Computed values

C6H10Br2HgN2S4 (P-1), at 3 GPa / r²SCAN / calculated smallest direct gap 3.152 eV
Na2SiSe3 (Cmc21), -0.5% biaxial strain in the (001) plane / HSE / calculated smallest direct gap 3.439 eV / hole mass (harmonic mean over directions) 1.001 m_e / energy relative to the unstrained cell 0.410 meV/atom / mean in-plane stress, positive in tension -0.306 GPa
BaSrY2O5 (P-1) / HSEsol / calculated smallest direct gap 4.638 eV
Zr3GeO8 (I-42m), +1.6% uniaxial strain along [001], other dimensions held / HSE / calculated smallest direct gap 5.980 eV / energy relative to the unstrained cell 2.588 meV/atom / uniaxial stress, positive in tension 5.098 GPa